Calculated properties

formula  space group  system  method  surface energy σ [J/m2]
K2NiF4-type Ca2SiO4  I4/mmm  (114) surface  r²SCAN  1.11